Relaxed structures from a DFT study of P on N's site beside a vacancy of N in free-standing monolayer h-BN

They can include metastable forms and reference structures, such as a clean host or a free molecule. Learned potentials proposed many of the starting structures, and made any amorphous part.

A slab (B81N79P, charge +2, net moment 1 μB), relaxed in r2SCAN+rVV10:
161
Lattice="22.4948 0 0 -11.2474 19.4811 0 0 0 16" pbc="T T F"
B 12.497 -0.001 7.122
B 14.998 0.002 7.138
N 9.996 1.442 7.133
N 12.496 1.443 7.109
N 14.996 1.447 7.135
B 8.747 2.163 7.146
B 11.245 2.164 7.11
B 13.744 2.167 7.12
N 8.747 3.607 7.111
N 11.247 3.608 7.102
N 13.748 3.61 7.135
B 7.498 4.33 7.117
B 9.997 4.33 7.098
B 12.496 4.33 7.123
N 4.997 5.772 7.127
N 7.498 5.772 7.087
N 9.998 5.773 7.095
N 12.498 5.774 7.144
B 6.251 6.496 7.093
B 8.749 6.495 7.088
B 11.247 6.496 7.127
N 3.748 7.937 7.135
N 6.248 7.938 7.082
N 8.749 7.939 7.094
B 5.002 8.661 7.103
B 7.499 8.662 7.09
B 9.999 8.662 7.134
N 5 10.103 7.108
N 7.5 10.105 7.108
B 3.749 10.824 7.137
B 6.251 10.827 7.112
N 3.75 12.266 7.139
N 6.251 12.27 7.132
B 5.002 12.991 7.137
B 3.751 15.154 7.149
N 3.754 16.598 7.147
B 2.502 17.317 7.139
N -0.001 18.758 7.147
N 2.503 18.761 7.124
B 9.996 -0.001 7.165
B 17.499 0.003 7.246
N 7.496 1.442 7.207
N 17.489 1.449 7.23
B 6.251 2.164 7.235
B 16.235 2.169 7.182
N 6.246 3.607 7.169
N 16.25 3.611 7.209
B 5.004 4.331 7.189
B 14.993 4.333 7.187
N 2.498 5.774 7.225
N 14.998 5.773 7.227
B 3.757 6.5 7.153
B 13.746 6.496 7.201
N 11.249 7.939 7.152
N 13.748 7.937 7.238
B 2.501 8.657 7.187
B 12.498 8.659 7.212
N 2.498 10.096 7.176
N 9.999 10.105 7.166
B 1.25 10.818 7.223
B 8.75 10.826 7.15
B 11.248 10.825 7.231
N 1.25 12.261 7.207
N 8.751 12.271 7.188
B -0.001 12.983 7.243
B 2.5 12.987 7.165
B 7.5 12.992 7.173
N 0 14.427 7.221
N 2.501 14.43 7.157
N 5.004 14.437 7.15
N 7.502 14.437 7.209
B 1.251 15.149 7.177
B 6.255 15.161 7.188
N -1.25 16.593 7.227
N 1.251 16.594 7.157
N 6.259 16.609 7.216
B -0.001 17.315 7.175
B 5.004 17.32 7.177
N -2.502 18.758 7.226
N 5.007 18.765 7.176
B 7.494 -0.001 7.263
B 18.708 2.167 7.338
N 3.748 3.609 7.3
B 2.522 4.348 7.319
B 17.487 4.338 7.294
N 17.499 5.767 7.348
B 1.261 6.495 7.295
B 16.242 6.494 7.303
N 1.246 7.925 7.263
N 16.248 7.932 7.337
B -0.001 8.653 7.317
B 14.995 8.657 7.303
N -0.001 10.09 7.289
N 12.498 10.103 7.252
N 14.998 10.099 7.335
B -1.25 10.817 7.325
B 13.748 10.823 7.315
N -1.249 12.258 7.301
N 11.249 12.269 7.281
B -2.498 12.982 7.331
B 10 12.992 7.261
N -2.499 14.426 7.312
N 9.999 14.435 7.324
B -1.249 15.15 7.254
B 8.75 15.155 7.291
N -3.75 16.594 7.335
B -2.5 17.314 7.263
B 7.506 17.33 7.307
B 4.997 0 7.434
N 5.001 1.444 7.351
B 3.765 2.167 7.427
N 18.754 3.608 7.352
N -0.016 5.75 7.407
B -1.26 6.492 7.437
B 18.745 6.473 7.422
N -3.742 7.913 7.416
N -1.251 7.918 7.393
B -2.502 8.65 7.402
B 17.498 8.648 7.382
N -4.995 10.09 7.387
N -2.498 10.089 7.377
B -6.246 10.816 7.373
B -3.749 10.816 7.383
N -6.247 12.261 7.393
N -3.748 12.259 7.372
N 13.748 12.265 7.359
B -7.498 12.985 7.398
B -4.997 12.984 7.39
B 12.498 12.987 7.353
N -7.498 14.429 7.439
N -4.998 14.428 7.395
N 12.497 14.431 7.422
B -3.75 15.15 7.35
B -6.248 15.15 7.434
B 11.247 15.152 7.426
N 8.75 16.601 7.353
B -4.999 17.316 7.39
N -5.004 18.76 7.362
N 7.516 18.787 7.351
B 20.003 0.023 7.54
N 19.984 1.512 7.525
N 1.252 3.625 7.517
B 19.991 4.292 7.497
B 0.068 4.365 7.51
N -2.48 5.719 7.491
B -8.747 15.15 7.471
N -6.25 16.596 7.459
N 11.245 16.596 7.541
B -7.499 17.317 7.538
B 9.991 17.308 7.511
N -8.748 16.594 7.551
B 12.499 17.307 7.638
N -7.504 18.766 7.578
B 2.503 0.001 7.739
N 2.526 1.461 7.692
N 9.982 18.753 7.685
N -9.999 18.748 7.841
B 1.365 2.246 7.942
B 21.047 2.385 7.899
B 11.216 19.379 8.051
P -0.083 1.598 8.918

A slab (B81N79P, charge +1), relaxed in r2SCAN+rVV10:
161
Lattice="22.4948 0 0 -11.2474 19.4811 0 0 0 16" pbc="T T F"
N 8.747 3.608 7.149
N 11.247 3.609 7.147
B 7.501 4.331 7.149
B 9.997 4.331 7.143
N 4.998 5.773 7.146
N 7.498 5.774 7.126
N 9.998 5.774 7.138
B 6.254 6.498 7.126
B 8.75 6.497 7.129
N 6.249 7.939 7.12
N 8.749 7.939 7.13
B 5.004 8.663 7.135
B 7.501 8.662 7.125
N 5 10.103 7.139
N 7.5 10.105 7.134
B 6.252 10.827 7.138
B 9.996 -0.001 7.184
B 12.496 0 7.157
B 14.997 0.001 7.164
B 17.497 0.002 7.243
N 7.497 1.443 7.213
N 9.996 1.443 7.166
N 12.496 1.444 7.15
N 14.995 1.447 7.16
N 17.489 1.449 7.223
B 6.253 2.165 7.233
B 8.748 2.165 7.173
B 11.245 2.166 7.152
B 13.741 2.167 7.155
B 16.233 2.17 7.188
N 6.247 3.608 7.183
N 13.748 3.61 7.163
N 16.25 3.612 7.206
B 5.006 4.333 7.196
B 12.494 4.332 7.158
B 14.991 4.333 7.195
N 2.498 5.775 7.219
N 12.497 5.774 7.169
N 14.998 5.773 7.221
B 3.76 6.502 7.166
B 11.247 6.497 7.157
B 13.743 6.497 7.203
N 3.749 7.937 7.156
N 11.248 7.939 7.169
N 13.748 7.937 7.223
B 2.503 8.659 7.197
B 9.999 8.662 7.154
B 12.496 8.661 7.203
N 2.499 10.096 7.19
N 9.999 10.104 7.169
N 12.498 10.103 7.222
B 1.251 10.82 7.222
B 3.752 10.825 7.161
B 8.75 10.827 7.159
B 11.248 10.825 7.209
N 1.25 12.26 7.209
N 3.751 12.266 7.162
N 6.251 12.27 7.151
N 8.75 12.27 7.183
N 11.248 12.269 7.243
B 0 12.984 7.229
B 2.501 12.987 7.181
B 5.002 12.991 7.158
B 7.501 12.991 7.177
B 9.999 12.99 7.235
N 0.001 14.427 7.214
N 2.502 14.43 7.176
N 5.004 14.436 7.168
N 7.502 14.436 7.205
B -1.25 15.149 7.232
B 1.251 15.151 7.188
B 3.752 15.153 7.17
B 6.254 15.159 7.194
N -1.25 16.593 7.217
N 1.251 16.595 7.177
N 3.754 16.598 7.171
N 6.259 16.608 7.218
B -2.501 17.315 7.243
B 0 17.315 7.187
B 2.501 17.317 7.166
B 5.002 17.319 7.192
N -2.503 18.759 7.222
N 0 18.759 7.172
N 2.503 18.762 7.157
N 5.007 18.765 7.19
B 7.496 -0.001 7.251
N 5.001 1.444 7.326
B 18.708 2.167 7.315
N 3.748 3.61 7.285
N 18.754 3.609 7.322
B 2.523 4.348 7.3
B 17.485 4.338 7.272
N 17.499 5.768 7.315
B 1.262 6.496 7.284
B 16.24 6.496 7.275
N 1.246 7.925 7.257
N 16.248 7.932 7.293
B 17.496 8.649 7.324
B 0 8.655 7.296
B 14.994 8.659 7.263
N -4.996 10.09 7.316
N -2.499 10.088 7.322
N -0.001 10.09 7.27
N 14.998 10.099 7.275
B -6.248 10.818 7.299
B -3.75 10.818 7.314
B -1.251 10.818 7.287
B 13.746 10.823 7.26
N -6.247 12.261 7.308
N -3.749 12.259 7.3
N -1.249 12.258 7.264
N 13.747 12.266 7.289
B -7.498 12.985 7.318
B -4.999 12.984 7.309
B -2.5 12.983 7.277
B 12.498 12.987 7.295
N -5 14.428 7.319
N -2.5 14.426 7.265
N 9.999 14.435 7.289
B -3.75 15.149 7.293
B 8.749 15.153 7.268
N -3.751 16.594 7.29
N 8.75 16.601 7.324
B -5 17.315 7.339
B 7.506 17.328 7.292
N -5.004 18.76 7.325
N 7.516 18.788 7.334
B 4.998 -0.001 7.394
B 3.767 2.166 7.397
N -0.017 5.749 7.382
B -1.26 6.493 7.403
B 18.744 6.475 7.379
N -3.742 7.913 7.363
N -1.251 7.917 7.357
B -2.503 8.652 7.353
N -7.499 14.429 7.358
N 12.497 14.432 7.359
B -8.748 15.149 7.399
B -6.249 15.15 7.358
B 11.248 15.15 7.375
N -6.252 16.596 7.392
B 20.004 0.022 7.509
N 19.986 1.513 7.491
N 1.251 3.624 7.482
B 19.99 4.293 7.462
B 0.066 4.364 7.477
N -2.48 5.72 7.451
N -8.749 16.594 7.484
N 11.245 16.596 7.488
B -7.498 17.315 7.474
B 9.992 17.306 7.468
N -7.505 18.765 7.525
N 2.525 1.459 7.65
B 12.499 17.305 7.578
N 9.983 18.753 7.642
B 2.504 -0.002 7.689
N -9.999 18.747 7.789
B 1.366 2.243 7.903
B 21.049 2.385 7.863
B 11.219 19.376 8.004
P -0.081 1.593 8.88

A slab (B81N79P, net moment 1 μB), relaxed in r2SCAN+rVV10:
161
Lattice="22.4948 0 0 -11.2474 19.4811 0 0 0 16" pbc="T T F"
B 14.992 0.001 7.176
B 17.494 0.013 7.241
N 12.488 1.44 7.193
N 14.979 1.444 7.154
N 17.465 1.449 7.195
B 11.242 2.164 7.22
B 13.733 2.167 7.179
B 16.221 2.171 7.176
N 6.26 3.607 7.237
N 8.751 3.608 7.233
N 11.243 3.609 7.223
N 13.734 3.611 7.209
N 16.223 3.613 7.223
B 2.535 4.335 7.227
B 5.016 4.33 7.214
B 7.506 4.332 7.22
B 9.998 4.333 7.232
B 12.49 4.334 7.236
N 2.507 5.769 7.159
N 5.007 5.774 7.161
N 7.503 5.777 7.202
N 9.998 5.778 7.244
B 3.758 6.496 7.164
B 6.255 6.499 7.182
B 8.751 6.502 7.231
N 3.751 7.935 7.195
N 6.253 7.943 7.196
B 5.002 8.663 7.209
B 7.502 8.669 7.237
N 5.001 10.105 7.244
N 3.751 16.597 7.249
B 2.498 17.313 7.238
B 5.001 17.325 7.248
N 2.496 18.756 7.197
N 4.999 18.765 7.203
B 1.245 19.477 7.211
N 7.505 1.439 7.311
N 9.996 1.439 7.252
B 6.261 2.163 7.309
B 8.751 2.163 7.263
B 18.689 2.176 7.319
N 1.29 3.608 7.327
N 3.772 3.606 7.272
B 0.047 4.286 7.268
B 14.98 4.334 7.253
B 17.466 4.334 7.339
N -0.013 5.71 7.322
N 12.494 5.778 7.281
N 14.99 5.776 7.34
B 1.248 6.464 7.259
B 11.247 6.502 7.281
B 13.743 6.499 7.341
N 1.245 7.906 7.307
N 8.751 7.947 7.251
N 11.248 7.946 7.322
B 2.496 8.643 7.261
B 10 8.67 7.304
N 2.497 10.087 7.293
N 7.502 10.113 7.27
N 10 10.115 7.342
B 3.748 10.82 7.274
B 6.251 10.833 7.267
B 8.751 10.838 7.321
N 3.751 12.264 7.291
N 6.253 12.277 7.293
B 2.498 12.98 7.315
B 5.002 12.996 7.29
B 7.502 13.006 7.331
N 2.5 14.424 7.302
N 5.005 14.441 7.29
N 7.504 14.452 7.348
B 1.249 15.143 7.316
B 3.75 15.153 7.279
B 6.256 15.174 7.311
N 1.249 16.587 7.28
N 6.261 16.622 7.299
B -0.002 17.308 7.299
N -0.003 18.752 7.26
B -1.251 19.475 7.285
N 5.016 1.441 7.404
B 3.777 2.167 7.435
N 18.696 3.61 7.368
B 16.241 6.491 7.444
N 13.746 7.942 7.405
B -0.006 8.621 7.411
B 12.497 8.667 7.387
N -0.002 10.069 7.416
N 12.498 10.111 7.434
B 1.246 10.803 7.354
B 11.249 10.837 7.41
N 1.249 12.249 7.355
N 8.752 12.283 7.356
B -0.001 12.971 7.396
B 10 13.008 7.427
N 0 14.417 7.37
B -1.249 15.14 7.403
B 8.752 15.18 7.417
N -1.25 16.585 7.365
N 8.753 16.628 7.44
B -2.499 17.308 7.399
B 7.511 17.362 7.364
N -2.5 18.752 7.351
N 7.519 18.816 7.355
B -3.748 19.477 7.377
B 5.003 0.002 7.521
B 20.011 0.096 7.525
N 19.976 1.563 7.49
N 17.488 5.763 7.479
B -1.26 6.427 7.52
N -1.249 7.881 7.512
N 16.246 7.93 7.511
B 14.997 8.658 7.481
N 14.998 10.101 7.523
B -1.249 10.796 7.48
B 13.748 10.829 7.501
N -1.248 12.244 7.461
N 11.249 12.282 7.457
N 13.747 12.273 7.544
B -2.497 12.971 7.499
B 12.498 13.002 7.53
N -2.498 14.417 7.472
N 10 14.455 7.471
B -3.747 15.143 7.51
N -3.748 16.588 7.48
B -4.996 17.314 7.526
N -4.997 18.757 7.475
B 18.76 6.433 7.595
N -3.738 7.889 7.597
B -2.495 8.618 7.568
B 17.506 8.63 7.566
N -4.992 10.079 7.578
N -2.495 10.068 7.55
B -6.242 10.812 7.565
B -3.743 10.8 7.567
N -3.745 12.248 7.553
N -6.245 12.259 7.583
B -7.495 12.989 7.584
B -4.994 12.977 7.572
N -7.498 14.435 7.616
N -4.997 14.424 7.567
N 12.496 14.448 7.589
B -8.748 15.165 7.636
B -6.246 15.152 7.601
B 11.247 15.178 7.573
N -6.248 16.598 7.607
B 9.992 17.353 7.59
N 2.544 1.469 7.692
B 19.976 4.189 7.699
N -2.48 5.668 7.683
N -8.75 16.611 7.697
N 11.243 16.625 7.66
B -7.496 17.326 7.669
N -7.497 18.773 7.673
N 9.984 18.801 7.706
B 2.506 0.023 7.795
B -10 17.342 7.755
B 1.365 2.269 7.854
B 20.952 2.635 7.916
N -10.003 18.787 7.914
B 11.209 19.462 8.068
P -0.107 1.727 8.846

A slab (B81N79P, charge +1), relaxed in HSE06:
161
Lattice="22.4557 0 0 -11.2278 19.4472 0 0 0 16" pbc="T T F"
N 12.474 1.44 7.139
B 11.225 2.16 7.135
B 13.718 2.162 7.136
N 8.731 3.601 7.123
N 11.227 3.602 7.117
N 13.724 3.603 7.135
B 7.486 4.322 7.124
B 9.979 4.323 7.113
B 12.473 4.324 7.128
N 4.988 5.762 7.127
N 7.484 5.763 7.1
N 9.98 5.763 7.109
N 12.476 5.764 7.142
B 6.242 6.486 7.109
B 8.734 6.485 7.107
B 11.227 6.485 7.135
N 6.237 7.925 7.119
N 8.733 7.925 7.126
B 7.488 8.647 7.139
B 12.474 -0.001 7.178
B 14.971 0 7.188
N 7.483 1.439 7.229
N 9.978 1.439 7.165
N 14.97 1.443 7.152
N 17.46 1.446 7.23
B 6.241 2.16 7.24
B 8.732 2.16 7.167
B 16.206 2.164 7.178
N 6.235 3.6 7.166
N 16.222 3.604 7.184
B 4.996 4.324 7.178
B 14.966 4.325 7.169
N 2.492 5.765 7.213
N 14.972 5.763 7.2
B 3.752 6.491 7.16
B 13.72 6.485 7.187
N 3.741 7.924 7.169
N 11.228 7.925 7.167
N 13.724 7.923 7.23
B 2.498 8.643 7.234
B 4.995 8.648 7.156
B 9.981 8.647 7.169
B 12.474 8.645 7.225
N 4.991 10.085 7.193
N 7.486 10.087 7.185
N 9.981 10.086 7.224
B 3.745 10.805 7.236
B 6.241 10.808 7.209
B 8.735 10.807 7.232
B 2.496 17.286 7.24
N 0 18.726 7.217
N 2.498 18.728 7.194
N 4.999 18.732 7.237
B -1.25 19.445 7.22
B 7.483 -0.002 7.305
B 17.468 0.001 7.281
B 18.676 2.163 7.32
N 3.74 3.603 7.273
N 18.723 3.602 7.313
B 2.517 4.34 7.29
B 17.456 4.329 7.256
N 17.469 5.757 7.305
B 1.258 6.484 7.295
B 16.212 6.484 7.269
N 1.243 7.911 7.288
N 16.219 7.918 7.314
B -0.001 8.639 7.349
B 14.968 8.643 7.297
N 2.494 10.078 7.256
N 12.476 10.084 7.286
B 1.248 10.801 7.309
B 11.228 10.806 7.288
B 13.722 10.803 7.349
N 1.248 12.239 7.318
N 3.744 12.244 7.264
N 6.24 12.247 7.254
N 8.734 12.248 7.291
B 0 12.961 7.349
B 2.496 12.964 7.292
B 4.993 12.968 7.268
B 7.487 12.967 7.291
N 0.001 14.401 7.337
N 2.497 14.404 7.292
N 4.995 14.41 7.287
N 7.488 14.41 7.33
B 1.248 15.124 7.3
B 3.745 15.126 7.281
B 6.242 15.132 7.313
N -1.248 16.564 7.324
N 1.249 16.565 7.268
N 3.748 16.569 7.263
N 6.247 16.579 7.321
B -2.496 17.284 7.342
B -0.001 17.284 7.269
B 4.994 17.288 7.274
N -2.498 18.726 7.287
N 4.991 1.441 7.352
B 3.76 2.163 7.41
N -0.018 5.738 7.391
B -1.26 6.48 7.423
B 18.711 6.461 7.389
N -3.736 7.898 7.399
N -1.25 7.902 7.4
B -2.5 8.636 7.41
B 17.465 8.633 7.372
N -4.988 10.071 7.401
N -2.495 10.07 7.411
N -0.001 10.071 7.351
N 14.971 10.08 7.35
B -3.744 10.798 7.417
B -1.249 10.798 7.386
B 16.218 10.798 7.397
N -6.237 12.238 7.435
N -3.743 12.236 7.428
N -1.248 12.236 7.385
N 11.228 12.246 7.357
N 13.723 12.243 7.411
B -4.991 12.961 7.442
B -2.496 12.96 7.407
B 9.981 12.966 7.354
B 12.475 12.964 7.419
B 14.97 12.961 7.447
N -2.495 14.401 7.398
N 9.981 14.409 7.416
B -3.743 15.123 7.425
B -1.248 15.123 7.355
B 8.733 15.125 7.391
N -3.745 16.565 7.41
N 8.733 16.572 7.435
B -4.991 17.285 7.449
B 7.493 17.299 7.386
N -4.996 18.728 7.406
N 7.504 18.756 7.396
B 4.989 0 7.458
N 19.953 1.515 7.513
N 1.247 3.618 7.473
B 19.956 4.283 7.461
B 0.065 4.356 7.476
N -2.476 5.706 7.459
N -7.486 14.403 7.493
N -4.991 14.402 7.455
N 12.474 14.406 7.489
B -8.733 15.122 7.528
B -6.238 15.124 7.491
B 11.227 15.124 7.5
N -6.241 16.568 7.515
B 19.97 0.026 7.559
N -8.734 16.566 7.603
N 11.225 16.568 7.6
B -7.485 17.286 7.584
B 9.973 17.277 7.567
N -7.492 18.735 7.606
B 2.499 0.003 7.749
N 2.52 1.461 7.675
B 12.477 17.277 7.682
N 9.964 18.724 7.712
B 1.362 2.246 7.911
B 21.008 2.397 7.87
N -9.983 18.721 7.864
B 11.198 19.352 8.062
P -0.084 1.619 8.9

A slab (B81N79P, charge -1), relaxed in r2SCAN+rVV10:
161
Lattice="22.4948 0 0 -11.2474 19.4811 0 0 0 16" pbc="T T F"
B 15.005 0.009 7.142
N 2.489 5.738 7.126
N 4.998 5.763 7.14
B 3.732 6.47 7.127
N 3.737 7.917 7.14
N 5.011 18.779 7.133
B 17.516 0.039 7.167
N 10.002 1.436 7.238
N 12.493 1.441 7.187
N 14.986 1.451 7.164
N 17.482 1.469 7.187
B 11.248 2.164 7.213
B 13.741 2.169 7.197
B 16.238 2.18 7.215
N 6.264 3.6 7.244
N 8.752 3.606 7.221
N 11.241 3.61 7.226
B -0.051 4.112 7.249
B 2.515 4.3 7.243
B 5.009 4.318 7.224
B 7.503 4.327 7.211
B 9.996 4.333 7.226
N 7.498 5.774 7.182
N 9.993 5.78 7.241
B 1.198 6.394 7.217
B 6.242 6.491 7.154
B 8.743 6.501 7.217
N 6.243 7.938 7.155
N 8.744 7.948 7.236
B 2.471 8.61 7.202
B 4.985 8.649 7.155
B 7.491 8.667 7.205
N 2.487 10.067 7.226
N 4.993 10.098 7.179
N 7.496 10.115 7.23
B 3.736 10.806 7.203
B 6.243 10.832 7.209
N 3.749 12.258 7.211
N 6.252 12.28 7.223
B 2.497 12.973 7.241
B 5 12.998 7.209
N 2.505 14.421 7.225
N 5.011 14.447 7.2
B 3.756 15.158 7.194
B 6.264 15.192 7.221
N 1.256 16.585 7.228
N 3.76 16.601 7.167
N 6.275 16.64 7.199
B 2.507 17.316 7.179
B 5.015 17.34 7.16
N 0.005 18.75 7.234
N 2.504 18.759 7.156
N 7.546 18.851 7.233
B 1.254 19.478 7.188
N 7.514 1.433 7.318
N 20.038 1.629 7.309
B 6.267 2.157 7.332
B 8.756 2.16 7.255
B 18.733 2.204 7.314
N 3.778 3.593 7.314
N 13.728 3.614 7.254
N 16.21 3.62 7.316
B 12.487 4.336 7.266
B 14.976 4.337 7.336
N -0.05 5.625 7.29
N 12.486 5.782 7.323
B 11.241 6.505 7.303
N 1.223 7.864 7.256
N 11.24 7.951 7.347
B 9.992 8.674 7.308
N 9.994 10.121 7.345
B 1.238 10.785 7.296
B 8.744 10.845 7.299
N 1.248 12.238 7.292
N 8.75 12.292 7.324
B 7.501 13.018 7.272
N 0.005 14.41 7.327
N 7.51 14.466 7.273
B 1.254 15.139 7.258
N -1.242 16.579 7.345
B 0.007 17.305 7.266
B 7.531 17.401 7.257
N -2.49 18.747 7.348
B -1.243 19.472 7.27
B 20.054 0.178 7.374
N 1.298 3.567 7.357
N 14.978 5.78 7.444
B 13.737 6.502 7.415
B -0.019 8.588 7.377
B 12.49 8.672 7.435
N -0.007 10.051 7.375
B 11.243 10.846 7.432
N -1.246 12.235 7.437
B 0.001 12.961 7.352
B 9.998 13.024 7.414
N 10.002 14.47 7.446
B -1.243 15.134 7.38
B 8.758 15.207 7.354
N 8.768 16.653 7.351
B -2.49 17.303 7.396
B -3.739 19.472 7.39
N 5.033 1.434 7.456
B 3.788 2.16 7.507
N 18.667 3.622 7.518
B 17.454 4.337 7.482
N -1.256 7.855 7.514
N 13.736 7.948 7.479
N 12.491 10.118 7.479
B -1.249 10.781 7.461
N 11.244 12.292 7.474
B -2.492 12.963 7.495
N -2.491 14.411 7.468
B -3.739 15.138 7.523
N -3.738 16.582 7.494
B 10.006 17.397 7.523
N -4.983 18.751 7.509
N 17.468 5.77 7.64
B -1.268 6.376 7.55
B 16.233 6.493 7.571
N 16.235 7.937 7.618
B -2.493 8.6 7.599
B 14.991 8.662 7.565
N -4.996 10.083 7.635
N -2.494 10.059 7.562
N 14.991 10.107 7.591
B -6.244 10.815 7.622
B -3.74 10.793 7.596
B 13.743 10.836 7.555
N -3.742 12.244 7.571
N -6.246 12.262 7.628
N 13.743 12.281 7.591
B -7.496 12.995 7.63
B -4.99 12.975 7.603
B 12.495 13.014 7.562
N -4.99 14.421 7.595
N 12.495 14.459 7.617
B -6.24 15.152 7.64
B 11.248 15.201 7.572
N -6.237 16.595 7.649
B -4.987 17.31 7.557
N 10.011 18.841 7.601
B -6.233 19.479 7.575
B 18.754 6.434 7.725
N -3.748 7.895 7.68
B 17.502 8.631 7.65
N -7.496 14.439 7.66
B -8.747 15.176 7.676
N -8.745 16.618 7.743
N 11.248 16.644 7.652
B -7.488 17.328 7.722
N -7.48 18.768 7.739
N 2.575 1.46 7.795
B -1.401 2.901 7.778
N -2.505 5.679 7.818
B -9.997 17.365 7.785
B 2.519 0.025 7.868
B 1.378 2.254 7.936
B 19.949 4.187 7.889
N -9.996 18.801 7.957
B 22.456 0.034 8.054
P -0.147 1.764 8.874

A slab (B81N79P, charge -1), relaxed in HSE06:
161
Lattice="22.4557 0 0 -11.2278 19.4472 0 0 0 16" pbc="T T F"
N 2.485 5.729 7.131
B 3.727 6.46 7.138
N 5.002 18.747 7.144
B 14.978 0.01 7.158
B 17.485 0.04 7.175
N 12.471 1.439 7.206
N 14.96 1.449 7.181
N 17.451 1.468 7.197
B 11.228 2.161 7.232
B 13.717 2.166 7.215
B 16.209 2.177 7.23
N 8.737 3.601 7.238
N 11.221 3.605 7.245
B -0.048 4.105 7.247
B 2.512 4.294 7.243
B 5.001 4.312 7.233
B 7.49 4.321 7.227
B 9.978 4.327 7.245
N 4.99 5.754 7.153
N 7.485 5.766 7.199
B 1.196 6.383 7.218
B 6.231 6.481 7.171
B 8.728 6.491 7.235
N 3.731 7.904 7.153
N 6.233 7.926 7.173
B 2.466 8.595 7.213
B 4.977 8.636 7.171
B 7.478 8.654 7.223
N 2.483 10.05 7.238
N 4.985 10.081 7.196
N 7.483 10.099 7.247
B 3.73 10.788 7.218
B 6.232 10.815 7.226
N 3.742 12.237 7.227
N 6.241 12.26 7.239
B 4.991 12.976 7.225
N 2.501 14.397 7.24
N 5.002 14.423 7.214
B 3.75 15.132 7.209
B 6.253 15.167 7.233
N 1.254 16.557 7.242
N 3.754 16.573 7.182
N 6.265 16.613 7.209
B 2.503 17.287 7.194
B 5.006 17.311 7.172
N 0.005 18.718 7.25
N 2.499 18.727 7.173
N 7.533 18.821 7.235
B 1.252 19.445 7.205
N 7.502 1.432 7.331
N 9.985 1.434 7.255
N 20.005 1.631 7.305
B 6.257 2.154 7.343
B 8.741 2.157 7.271
B 18.701 2.2 7.321
N 3.773 3.588 7.315
N 6.254 3.595 7.256
N 13.704 3.608 7.272
N 16.18 3.614 7.332
B 12.465 4.33 7.284
N -0.049 5.614 7.285
N 9.976 5.771 7.26
N 12.464 5.773 7.34
B 11.221 6.495 7.32
N 1.221 7.851 7.26
N 8.728 7.936 7.253
B 9.974 8.661 7.324
B 1.236 10.766 7.306
B 8.729 10.828 7.314
N 1.246 12.218 7.305
N 8.734 12.273 7.337
B 2.493 12.951 7.255
B 7.488 12.997 7.286
N 0.006 14.386 7.339
N 7.497 14.442 7.284
B 1.252 15.114 7.272
B 0.007 17.276 7.28
B 7.518 17.373 7.262
B -1.241 19.439 7.286
B 20.019 0.181 7.371
N 1.298 3.561 7.352
B 14.948 4.331 7.352
B 13.712 6.492 7.429
N 11.22 7.939 7.363
B -0.019 8.574 7.38
B 12.468 8.659 7.448
N -0.007 10.033 7.381
N 9.976 10.105 7.359
B 11.223 10.828 7.444
N -1.243 12.214 7.444
B 0.001 12.939 7.362
B 9.98 13.003 7.423
B -1.24 15.108 7.39
B 8.743 15.182 7.361
N -1.239 16.551 7.356
N 8.752 16.626 7.355
B -2.486 17.274 7.406
N -2.485 18.715 7.36
B -3.732 19.439 7.401
N 5.025 1.432 7.461
B 3.782 2.157 7.508
N 18.632 3.616 7.533
B 17.421 4.331 7.495
N 14.951 5.771 7.457
B -1.265 6.364 7.547
N -1.254 7.84 7.512
N 13.712 7.935 7.491
N 12.468 10.102 7.49
B -1.247 10.763 7.465
N 11.224 12.272 7.482
B -2.488 12.941 7.5
N -2.487 14.386 7.474
N 9.984 14.447 7.452
B -3.733 15.112 7.526
N -3.731 16.554 7.5
B 9.988 17.369 7.522
N -4.974 18.719 7.515
B 5.006 -0.002 7.579
N 17.437 5.761 7.646
B 16.204 6.483 7.578
N 16.206 7.924 7.621
B -2.488 8.585 7.598
B 14.964 8.648 7.571
B 17.472 8.617 7.65
N -2.49 10.042 7.563
N -4.987 10.066 7.634
N 14.965 10.091 7.595
B -6.233 10.797 7.622
B -3.734 10.775 7.596
B 13.719 10.818 7.561
N -6.235 12.242 7.626
N -3.735 12.223 7.572
N 13.719 12.261 7.594
B -7.483 12.973 7.629
B -4.982 12.953 7.602
B 12.473 12.993 7.566
N -4.982 14.397 7.595
N 12.473 14.435 7.618
B -6.23 15.127 7.638
B 11.228 15.176 7.574
N -6.226 16.567 7.648
N 11.228 16.617 7.649
B -4.978 17.28 7.56
N 9.993 18.81 7.597
B 18.721 6.424 7.726
N -3.741 7.882 7.678
N -7.483 14.415 7.657
B -8.732 15.151 7.674
N -8.729 16.591 7.74
B -7.475 17.298 7.72
N -7.467 18.736 7.739
N 2.571 1.458 7.791
B -1.399 2.893 7.766
N -2.501 5.669 7.815
B -9.979 17.336 7.782
B 2.514 0.026 7.865
B 1.376 2.252 7.93
B 19.913 4.181 7.887
B 22.417 0.035 8.049
N -9.98 18.769 7.953
P -0.147 1.764 8.869
